{"compound": "In4Al2P3As3", "space_group": "P3m1", "system": "Pb substituting for Al (site 1 of 2), 1 in 8", "method": "PBEsol", "energy of substitution [eV]": 1.62}
{"compound": "TaSSe", "system": "bromine atom occupying a sulfur lattice site (BrS) in a sheet, sublattice concentration 1/12", "method": "MACE-MPA-0 (machine-learned potential)", "energy of substitution [eV]": 0.11}
{"compound": "FePdAl2", "space_group": "P4/mmm", "system": "silicon atom occupying an aluminum lattice site (SiAl), sublattice concentration 1/16", "method": "MS-B86bl", "remark": "doubtful: it includes the strain energy of another functional's geometry", "energy of substitution [eV]": 0.24}
{"compound": "MgCdZn4O6", "space_group": "P3", "system": "Ga substituting for Zn (site 1 of 2), 1 in 12", "method": "MACE-MPA-0 (machine-learned potential)", "energy of substitution [eV]": -0.63}
{"compound": "W4S7Te", "space_group": "Pm", "system": "Se substituting for S (site 7 of 7), 1 in 28", "method": "LDA", "remark": "doubtful: it includes the strain energy of another functional's geometry", "energy of substitution [eV]": 0.62}
{"compound": "IrPd3As8", "space_group": "R-3", "system": "phosphorus atom occupying an arsenic lattice site (PAs) (next to 1 As and 3 Pd), sublattice concentration 1/16", "method": "r2SCAN", "energy of substitution [eV]": -0.02}
{"compound": "Lu2SiO5", "space_group": "P2_1/c", "system": "germanium atom occupying a silicon lattice site (GeSi), sublattice concentration 1/4", "method": "SevenNet-0 (machine-learned potential)", "energy of substitution [eV]": 3.45}
{"compound": "chalcopyrite ZnSnP2", "system": "platinum atom occupying a tin lattice site (PtSn), sublattice concentration 1/10", "method": "HSE06", "remark": "doubtful: it includes the strain energy of another functional's geometry", "energy of substitution [eV]": 1.62}
{"compound": "Pt6CuSb", "space_group": "Fm-3m", "system": "indium atom occupying an antimony lattice site (InSb), sublattice concentration 1/4", "method": "GAM", "remark": "doubtful: it includes the strain energy of another functional's geometry", "energy of substitution [eV]": -0.06}
{"compound": "MgY3Cu8", "space_group": "Cm", "system": "silver atom occupying a copper lattice site (AgCu) (site 3 of 4), sublattice concentration 1/24", "method": "PET-OMAD-S (machine-learned potential)", "energy of substitution [eV]": 0.09}
{"compound": "Hf2S", "space_group": "P63/mmc", "system": "Te substituting for S, 1 in 8", "method": "PBEsol", "energy of substitution [eV]": 2.79}
{"compound": "IrNiSi4", "space_group": "R-3m", "system": "germanium atom occupying a silicon lattice site (GeSi) (4-fold site), sublattice concentration 1/16", "method": "rev-vdW-DF2", "remark": "doubtful: it includes the strain energy of another functional's geometry", "energy of substitution [eV]": 0.54}